First-principles data

BiPb (110) (P4/mmm), 10.0 Å slab | PET-OMat-S (machine-learned potential) | surface energy σ: 0.30 J/m2
LaRhSi₃ (I4mm) | DFT (PBEsol) | cell parameter a: 4.241 Å | length of lattice vector c: 9.786 Å [experiment: a = 4.269, c = 9.829 Å (BaNiSn3 type, powder x-ray diffraction)]
Al₂InO₆Sc (001) (P2₁/c), 5.1 Å slab | PBEsol0 | electron affinity (EA): 3.58 eV
ordered Ga₀.₂₅Al₀.₇₅As (Pm), Si-on-Ga substitution, sublattice concentration 1/4 | PET-MAD-S 1.6 (machine-learned potential) | substitution energy E_sub: 0.76 eV
CdLi₃ (110) (Fm3̄m), 4.7 Å slab | PBE+D3 | DOS near E_F (about ±0.2 eV): 0.547 states/eV per atom
CdHg₃Mg₂S₆ (Cm) | r2SCAN meta-GGA | direction-averaged hole mass m_h (harmonic mean): 0.308 m_e | maximum phonon frequency at Γ (simulation cell): 337.8 1/cm | ΔH_mix relative to CdHgS₂ (R3m) and MgHgS₂ (R3m): -0.216 meV per atom
SnO2, (001) film, about 8 Å thick, with Ge for the outermost Sn | PBE+D3(BJ) | electron affinity (EA): 6.86 eV
NaS₂Yb (112̄0) (R3̄m), 3.9 Å slab | r2SCAN meta-GGA | surface energy σ: 0.76 J/m2